Simulation summary

* alpha-cristobalite GeO2 (P41212), In substituting for Ge, 1 in 8: PBEsol+SOC total spin magnetic moment of the cell 1 μ_B, largest atomic spin magnetic moment 0.392 μ_B, largest single-atom μ_orb (magnitude) 0.003 μ_B
* cubic GeMg2, arsenic replacing magnesium (As_Mg), 1/32 substitution: DFT-r2SCAN (remark: doubtful) total spin magnetic moment of the cell 0.250 μ_B, largest atomic spin magnetic moment 0.057 μ_B
* AlLiP2S6, lead replacing phosphorus (Pb_P) in a sheet, 1/8 substitution: DFT-PBEsol total spin magnetic moment of the cell 1 μ_B, largest atomic spin magnetic moment 0.106 μ_B
* ZnCr2GeO6 (R3), Sn substituting for Ge, 1 in 4: vdW-DF2 total spin magnetic moment of the cell 24 μ_B, largest atomic spin magnetic moment 2.807 μ_B
* Li2MnSiO4 (Pmn21), Bi substituting for Mn, 1 in 4: AM05 total spin magnetic moment of the cell 14 μ_B, largest atomic spin magnetic moment 3.890 μ_B
* CdMg2Te4Zn (No. 121), neutral zinc vacancy (V_Zn), 32-atom supercell: DFT-PBEsol (remark: doubtful) total spin magnetic moment of the cell 0.238 μ_B, largest atomic spin magnetic moment 0.039 μ_B
* N5Ta3 (No. 63), ruthenium replacing tantalum (Ru_Ta) (site 2 of 2), 1/18 substitution: r²SCAN+D3(BJ)-ATM total spin magnetic moment of the cell 3 μ_B, largest atomic spin magnetic moment 1.570 μ_B
* Al5As6In (No. 115), carbon replacing arsenic (C_As) (site 2 of 3), 1/12 substitution: DFT-r2SCAN (remark: doubtful) total spin magnetic moment of the cell 0.238 μ_B, largest atomic spin magnetic moment 0.049 μ_B
* GaNiTa (No. 216), neutral gallium vacancy (V_Ga), 24-atom supercell: DFT-r2SCAN (remark: doubtful: the moment doesn't fit the electron count, so bands are partly filled on this k-mesh) total spin magnetic moment of the cell 1.281 μ_B, largest atomic spin magnetic moment 0.151 μ_B
* CuF5Hg (No. 12), cadmium replacing mercury (Cd_Hg), 1/4 substitution: DFT-r2SCAN total spin magnetic moment of the cell 0.000 μ_B, largest atomic spin magnetic moment 1.160 μ_B
* CCdN2 (No. 166), vanadium replacing cadmium, 12.5% V doping: DFT-PBEsol total spin magnetic moment of the cell 3 μ_B, largest atomic spin magnetic moment 2.217 μ_B
* bismoclite (BiClO), neutral chlorine vacancy (V_Cl), 24-atom supercell: DFT (LDA) (remark: doubtful: the moment doesn't fit the electron count, so bands are partly filled on this k-mesh) total spin magnetic moment of the cell 0.679 μ_B, largest atomic spin magnetic moment 0.027 μ_B
* Al2HgSeTe3 (No. 1), antimony replacing selenium (Sb_Se), 1/5 substitution: DFT-r2SCAN total spin magnetic moment of the cell 1 μ_B, largest atomic spin magnetic moment 0.328 μ_B
* Mo3S4Te4W (No. 187), bismuth replacing sulfur (Bi_S) (next to 3 Mo), 1/16 substitution: r²SCAN+rVV10 (remark: doubtful) total spin magnetic moment of the cell 0.215 μ_B, largest atomic spin magnetic moment 0.044 μ_B
* ordered Cs0.5Rb0.5S (No. 44), neutral cesium vacancy (V_Cs), 32-atom supercell: TM total spin magnetic moment of the cell 0.956 μ_B, largest atomic spin magnetic moment 0.078 μ_B
* MnSb2Yb (No. 129), lead replacing antimony (Pb_Sb) (8-fold site), 1/16 substitution: PBEsol+SOC (remark: doubtful; 4f moments left out) total spin magnetic moment of the cell 0.838 μ_B, largest atomic spin magnetic moment 3.546 μ_B, largest single-atom μ_orb (magnitude) 0.055 μ_B